Simulation summary

non-crystalline SiO$_{2}$ with 4.1 surface OH groups per square nanometer, reaction [C2H3O2]* + Mo(C6H6)2 → [C2H3O2]Mo(C6H6)* + C6H6 at a full inhibitor layer of acetic acid (bound by AcOH + OH* → C2H3O2* + H2O; 3.4 per nm²), less one molecule per cell,, in-plane cell area 1.45 nm² | r2SCAN+rVV10 (remark: not checked against measurements; a structure isn't fully relaxed; one patch of a glass that a learned potential made; the slab has a lower form) | E(separated products) − E(separated reactants) 1.28 eV